First-principles data

* HfZrTiTe6 (P312): r2SCAN+D3(BJ) (remark: without LO-TO splitting) highest Γ-point phonon frequency 229 cm-1
* IrS2 (P42/mnm, No. 136): rev-vdW-DF2 (remark: without LO-TO splitting) highest Γ-point phonon frequency 477 cm-1
* LuAsSSe3 (P1): PBEsol (remark: without LO-TO splitting) highest Γ-point phonon frequency 347 cm-1
* Ca2PdNiZn (Imm2, No. 44), external pressure of 20 GPa: HSE06 (remark: without LO-TO splitting) highest Γ-point phonon frequency 297 cm-1
* Mn2OsSi (Pmmm, No. 47), -1.2% equibiaxial strain in (100): r2SCAN (remark: doubtful) net spin moment 0.50 μB/atom
* TiMo2 (Cmmm, No. 65): PET-OMAD-S (machine-learned potential) E_f -0.10 eV/atom
* TiNiIrAl (F-43m), at 8 GPa: SCAN V/N 12.8 Å3/atom
* YPt2Zn (I4/mmm, No. 139): PET-OMAD-S (machine-learned potential) modulus of rigidity (Hill average) 37.29 GPa, Hill-averaged Young's modulus 102.9 GPa, C11 160.9 GPa, C12 133.5 GPa, C13 124.8 GPa, C33 197.7 GPa
* In6Al2O (Fm-3m, No. 225): HSE06 V/N 22.9 Å3/atom
* WSSe (R3m), at 6 GPa: r2SCAN+D3(BJ) V/N 17.5 Å3/atom
* SrPdO3 (P6322, No. 182): PBEsol V/N 15.0 Å3/atom
* FePdPt2 (P4/mmm, No. 123), +1.5% strain along the [110] axis, no transverse cell relaxation: EAM (force field) softest optical mode frequency at q = 0 (negative if unstable) 109.2 cm-1